{"compound": "2H-WSe2", "space_group": "P63/mmc", "system": "Re on W's site next to a vacancy of Se, 2H polytype, at the measured lattice, charge +1", "method": "r2SCAN", "remark": "such values missed their lab check, which had only other elements", "initial-state Se 3d binding-energy shift from the perfect crystal (mean over 2 atoms 4.1 Å from the defect's centre) [eV]": 0.35, "initial-state Se 3d binding-energy shift from the perfect crystal (one atom 4.2 Å from the defect's centre) [eV]": 0.49, "initial-state W 4f binding-energy shift from the perfect crystal (mean over 2 atoms 4.2 Å from the defect's centre) [eV]": 0.40}